1. tetragonal LaScTiIr₂ in #119: DFT-PBEsol DOS near E_F (about ±0.4 eV) 0.891 states/eV per atom
2. monoclinic TiPt₄S₃Se₇ in #8: MS-B86bl DOS near E_F (about ±0.4 eV) 0.138 states/eV per atom
3. rhombohedral Zr₂Al₂Si₂C₅ in #166, O(C) (4-fold site), site fraction 1/15: r2SCAN+D3(BJ) DOS near E_F (about ±0.4 eV) 0.148 states/eV per atom
4. D0c Pt₃Al, Pd(Al), 12.5% Pd-doped: HSE12s DOS near E_F (about ±0.4 eV) 0.569 states/eV per atom
5. orthorhombic PtSi₂ in #58, Bi(Si), site fraction 1/16: DFT-r2SCAN DOS near E_F (about ±0.4 eV) 0.305 states/eV per atom
6. tetragonal LaOs₂GaCuC in #99: MS1 DOS near E_F (about ±0.4 eV) 0.444 states/eV per atom
7. hexagonal BaCuSn in #187, Ag(Cu), site fraction 1/8: DFT (LDA) DOS near E_F (about ±0.4 eV) 0.744 states/eV per atom
8. tetragonal ScTi₃As₂ in #107, neutral As(Ti) (5-fold site), 30-site supercell: SCAN DOS near E_F (about ±0.4 eV) 0.799 states/eV per atom
9. Ti3B4 in C2/m, Ga substituting for B (3-fold site), 1 in 20: DFT-PBEsol DOS near E_F (about ±0.4 eV) 0.401 states/eV per atom
10. monoclinic TiMnS₄ in #12: r2SCAN+rVV10 DOS near E_F (about ±0.4 eV) 0.170 states/eV per atom, near-E_F spin polarization 36.74 %, largest local magnetic moment (spin contribution) 3.049 μ_B
11. cubic TiPdNiGa in #216, neutral V(Ga), 32-site supercell: DFT-PBEsol DOS near E_F (about ±0.4 eV) 0.773 states/eV per atom
12. hexagonal Pt₃In₂ in #194, Be(Pt), site fraction 1/24: DFT-HSE06 DOS near E_F (about ±0.4 eV) 0.192 states/eV per atom